Simulation summary

Calculations on NiRhIn2 (Fm-3m) with r2SCAN+rVV10 yield an incompressibility of 160 GPa.
With DFT-PBEsol, we obtain for MgZr2H6 (P-3m1) an incompressibility of 99 GPa.
Calculations on GaV$_4$N$_3$ (P6$_3$/mmc) with DFT (LDA) yield an incompressibility of 283 GPa.
With DFT-r2SCAN, we obtain for PrAc2RhO7 (Cmcm) an incompressibility of 118 GPa.
Calculations on Sc$_4$TiO$_8$ (Amm2) with DFT-r2SCAN yield an incompressibility of 153 GPa.
With DFT-r2SCAN, we obtain for Co$_2$CdIn$_5$ (Cccm) an incompressibility of 62 GPa.
Calculations on BeGeB2P4 (I-4) with DFT-r2SCAN yield an incompressibility of 125 GPa.
With DFT-r2SCAN, we obtain for delafossite YCuO$_2$ (R$\bar{3}$m) an incompressibility of 128 GPa.
With r2SCAN+rVV10, we obtain for Sc$_5$InSn$_3$Se$_{12}$ (P3m1) an incompressibility of 38 GPa.
Calculations on NH4LiSeO4 (Pna21) with DFT-r2SCAN yield an incompressibility of 25 GPa.
With DFT-r2SCAN, we obtain for Pd$_3$As$_2$Se (P6$_3$/mmc) an incompressibility of 128 GPa.
Calculations on Ti$_3$V$_2$Sn$_3$ (P6$_3$/mcm) with DFT-r2SCAN yield an incompressibility of 115 GPa.